First-principles data

- hexagonal CsNiP$_3$O$_9$ [#188]: PBE+U volume 15 Å³/atom
- tetragonal Ga$_2$PSb [#115]: PBEsol volume 24 Å³/atom